First-principles data

Task: estimate the DD-PBE0 result for one added water molecule (whole or as two hydroxyls) in amorphous In-Ga oxide (In:Ga = 1:5) (at a site beside a void where it rests at charge 0 as two hydroxyls, with O bonded to Ga at 1.88 Å, Ga at 1.90 Å, and O bonded to Ga at 1.96 Å, Ga at 2.10 Å, Fermi level at the conduction band minimum, against water vapour) (remark: a learned potential made the glass; not checked against measurements, and a related check on crystals missed; without dispersion; one site in one model).
Answer: defect formation energy, q = 0 -0.95 eV

Task: estimate the LAK on r2SCAN geometries result for an O atom (bonded to 3 Ga at 1.86 to 1.99 Å) in amorphous Ga2O3 (defect-free, quenched sample 4) (remark: such values missed their lab check; a learned potential made the glass).
Answer: ¹⁷O NMR quadrupolar coupling parameter C_Q 5.13 MHz

Q: What does r2SCAN+rVV10 on rescaled rev-vdW-DF2 geometries give for F_Si in TaSi2(10-12) (Si termination, depth 4.2 Å) (remark: the same calculation in rev-vdW-DF2 missed its lab check on pure metals)?
A: The substitution energy of F for Si (F referenced to gas-phase HF minus ½ H2, Si to solid Si) is 3.02 eV.

Q: What does r2SCAN give for a periodically ordered alloy containing 1 Ca_Al per 8 Al lattice sites in AlN (P63mc) (wurtzite structure, neutral Al7CaN8 cell of symmetry Cm, in shear on (10-10) along [-12-10], other stresses relaxed) (remark: the cell distorts with no load, and only one orientation of that was followed)?
A: The Al-N bond length (most elongated bond of this type) under a shear strain of 0% is 1.914 angstrom, the Al-N bond length (most elongated bond of this type) under a shear strain of 1.4% is 1.914 angstrom, the Al-N bond length (most elongated bond of this type) under a shear strain of 3.5% is 1.915 angstrom, the Al-N bond length (most elongated bond of this type) under a shear strain of 7% is 1.920 angstrom, the Al-N bond length (most elongated bond of this type) under a shear strain of 10.5% is 1.929 angstrom and the Al-N bond length (most elongated bond of this type) under a shear strain of 14% is 1.942 angstrom.

Q: What does DD-PBE0 give for oxygen vacancy (V_O) in amorphous InGaZnO4 quenched at 3 K/ps (mean over samples, Fermi level at the conduction band minimum, against ½O2) (remark: a learned potential made the glass; not checked against measurements)?
A: The E_form,min + E_mig (long-range), charge +2 is 4.63 eV.

Q: What does RPBE//rev-vdW-DF2 give for the bond scission of adsorbed CH2CCHCCH that gives CHCCHCCH* and H* on molybdenum (321)?
A: The Ea from the adsorbed reactant is 0.57 eV and the transition-state energy referenced to the vapor-phase reactant is -3.91 eV.

Task: estimate the HSE06 result for phosphorus-site fluorine in ordered InAs0.25P0.75 (P-43m) (alloy with an ordered atomic arrangement).
Answer: nearest-neighbor F-In distance (charge state +2) 2.25 angstrom, distance of the F atom from the lattice site, charge +2 0.70 angstrom, nearest-neighbor F-In distance (charge state 0) 2.21 angstrom and distance of the F atom from the lattice site, charge 0 1.15 angstrom

Task: estimate the LAK on r2SCAN geometries result for a Ga atom (neighbours O at 1.82, 1.83, 1.86 and 1.90 Å; nearest metal Ga at 3.10 Å; 4.42 Å from the defect) at an O vacancy holding one H (charge 0; as H on metal; the missing O was bonded to 2 Ga and 1 Zn; nearest metals Ga at 1.6 Å, Ga at 1.9 Å, Zn at 2.5 Å, Zn at 3.0 Å and Zn at 3.3 Å) in amorphous Ga-Zn-O with Ga:Zn = 1:1 (remark: a learned potential made the glass; this form is never the stable one in HSE06).
Answer: s contribution to the local spin moment in the PAW sphere 0.001 electrons, p-orbital spin population in the atom's PAW sphere 0.001 electrons and spin-up minus spin-down d occupation in the atom's PAW sphere 0.001 electrons

Task: estimate the r2SCAN result for B substituting for Si at the coincidence interface of Si-terminated CoSi2(111) with Si-terminated 3C-SiC(111) (substituting for Si 2.3 Å from the interface plane, one solute atom per 1.10 nm², matched at 9:13 surface cells, rotated by 13.9°, SiC strained by 1.5% and 1.5%) (remark: not checked against measurements; an idealized interface, with no sites tried inside the SiC).
Answer: E_seg vs. substitutional solute in bulk CoSi2 (E_seg < 0: segregation favored) -0.93 eV

Q: What does rev-vdW-DF2 give for Sn on Hf's site in free-standing monolayer 1T-HfSe2 (remark: a lower bound, as the guest's own compounds aren't counted; not checked against measurements)?
A: The E_f(q = 0), Hf-rich, μ_Sn = μ(α-Sn) is 3.49 eV and the E_f(q = 0), Se-rich, μ_Sn = μ(α-Sn) is -0.34 eV.

Q: What does HISS give for interstitial F in amorphous In-Ga-Zn oxide (In:Ga:Zn = 4:1:1) (at a site where it rests at charge -1 as a fluoride ion, with F bonded to In at 2.20 Å, In at 2.26 Å, Fermi level at the conduction band minimum, against ½F2) (remark: a learned potential made the glass; not checked against measurements; one site in one model; includes a lasting rearrangement of the glass)?
A: The defect formation energy, q = -1 is -3.53 eV.

Q: What does PBEsol give for randomly distributed Al vacancies in CuAl2 (I4/mcm) (Al-site fraction 9%, overall site fraction 6.2/100)?
A: The DOS at EF is 0.37 states/(eV atom).

Q: What does PBE0-D3(BJ) on r2SCAN+rVV10 geometries give for one CO2 molecule in methyl-terminated OSG (SiCOH) with Me/Si ≈ 0.67 (Si27C18O45H54 cell) (guest in the most stable position of one cell, its centre 2.53 Å from the nearest atom of the empty glass, nearest guest–host pair O–H at 2.45 Å) (remark: not checked against measurements; the glass is a bond-switching model)?
A: The incorporation energy E_inc (free-gas reference, negative means bound) is -0.30 eV.

Task: estimate the r2SCAN result for an O atom (bonded to 4 In; 3.66 Å from the defect) at an O vacancy holding two H (charge 0; as two H on metals; the missing O was bonded to 4 In; nearest metals In at 2.1 Å, In at 2.4 Å, In at 2.7 Å, In at 2.8 Å and In at 3.5 Å) in amorphous In2O3 (remark: such values missed their lab check; a learned potential made the glass; includes a lasting rearrangement of the glass).
Answer: ¹⁷O NMR quadrupolar coupling parameter C_Q -3.23 MHz and EFG tensor asymmetry 0.71

Task: estimate the ωB97M-V//ωB97X-D3(BJ) result for the gas-phase ion-pair formation e⁻ + GeCl(NH2)2 → Ge(NH2)2⁺ + Cl⁻ + e⁻ (remark: not checked against measurements).
Answer: thermochemical reaction threshold ΔE(0 K) 7.07 eV

Q: What does r2SCAN give for an O atom (bonded to 2 In and 1 Ga; 2.91 Å from the defect) at an O vacancy (charge +2; the missing O was bonded to 3 In and 1 Ga; nearest metals Ga at 2.0 Å, In at 2.3 Å, In at 2.5 Å, In at 2.7 Å and In at 3.3 Å) in amorphous In-Ga-O with In:Ga = 1:1 (remark: not checked against measurements; a learned potential made the glass; without the cell's charged background, about 0.2 eV higher per unit of positive charge; with the core hole its sign may differ)?
A: The initial-state O 1s core-level shift (CLS) from the mean O binding energy in the defect-free film is -0.03 eV and the initial-state ΔBE(O 1s) vs. the same atom without the defect is 0.13 eV.